Calculated properties

At the DD-PBE0 on HSE06 geometries level, the V_C-Al_Si associate in 4H-silicon carbide (4H polytype, charge 0, spin 1/2, on the hexagonal site of C and the quasi-cubic site of Si, about Cs symmetry, nucleus: Si with 4 C at 1.88 to 1.89 Å, 3.04 Å from the atom with the most spin, mean of 2 alike) shows a N↑ − N↓ in the atom's Voronoi cell of 0.016 electrons.
At the DD-PBE0 on HSE06 geometries level, Au_i in silicon (charge 0, spin 1/2, about Td symmetry, nucleus: Si with 4 Si at 2.35 to 2.44 Å and 1 Au at 2.77 Å, 2.77 Å from the atom with the most spin, mean of 6 alike) (remark: this charge is never the stable one; probably depends on the cell's size) shows a N↑ − N↓ in the atom's Voronoi cell of 0.013 electrons.
According to r2SCAN on HSE06 geometries, Ti_Hf in baddeleyite-type hafnium oxide (charge +1, spin 1/2, about C1 symmetry, nucleus: Ti with 7 O at 1.88 to 2.24 Å, part of the defect, 2.07 Å from the atom with the most spin) has a N↑ − N↓ in the atom's Voronoi cell of -0.034 electrons.
At the PBEsol on HSE06 geometries level, the Mg_Si-F_O associate in quartz (silica) in P3_221, trigonal (charge 0, spin 1/2, about C1 symmetry, nucleus: Si with 4 O at 1.59 to 1.67 Å, 1.67 Å from the atom with the most spin) (remark: HSE06, which gave the structure, may spread the hole too far) shows a N↑ − N↓ in the atom's Voronoi cell of -0.006 electrons.
At the r2SCAN on HSE06 geometries level, the O_N-Mg_Si associate in beta-silicon nitride (charge 0, spin 1/2, on the N site with 3 Si at a mean 1.74 Å, about C1 symmetry, nucleus: Si with 4 N at 1.72 to 1.74 Å, 1.74 Å from the atom with the most spin, the lower in isotropic coupling's size of 2 such) shows a N↑ − N↓ in the atom's Voronoi cell of 0.003 electrons.